Computed values

Q: What does GGA-PBEsol give for MgZrTe2 [P63/mmc] (at 1 GPa) (remark: doubtful: the gap is so narrow that the bands may be inverted)?
A: The hole eff. mass (directional harmonic avg.) is 0.739 m0.

Q: What does r2SCAN+rVV10 give for C<sub>2</sub>H<sub>8</sub>MgN<sub>2</sub>O<sub>4</sub>S<sub>2</sub> [P2<sub>1</sub>/c] (external pressure of 8 GPa) (remark: doubtful)?
A: The hole eff. mass (directional harmonic avg.) is 3.634 m0.

Task: estimate the GGA-PBEsol result for VPO5 [P42/mbc] (+2% uniaxial strain along [001], other dimensions held).
Answer: hole eff. mass (directional harmonic avg.) 3.907 m0, strain energy 2.958 meV per atom and σ<sub>uniaxial</sub> (tensile > 0) 3.614 GPa

Q: What does BEEF-vdW give for NaCaLuH<sub>6</sub> [P-6] (biaxially strained by -0.8% in the (11-20) plane) (remark: doubtful)?
A: The hole eff. mass (directional harmonic avg.) is 1.843 m0.

Q: What does rVV10 give for C<sub>3</sub>H<sub>3</sub>N<sub>7</sub>S<sub>3</sub> [P-1] (external pressure of 1.5 GPa) (remark: doubtful)?
A: The hole eff. mass (directional harmonic avg.) is 3.222 m0.

Task: estimate the r2SCAN+rVV10 result for Rb<sub>3</sub>TaTe<sub>4</sub> [I-43m] (biaxially strained by +1.2% in the (001) plane).
Answer: hole eff. mass (directional harmonic avg.) 0.894 m0

Task: estimate the DFT-LDA result for CO2 [Pbcn] (remark: doubtful).
Answer: hole eff. mass (directional harmonic avg.) 3.711 m0

Q: What does r2SCAN meta-GGA give for ordered Mg<sub>0.375</sub>Cd<sub>0.25</sub>Zn<sub>0.375</sub>O [Cm] (external pressure of 12 GPa)?
A: The hole eff. mass (directional harmonic avg.) is 1.119 m0.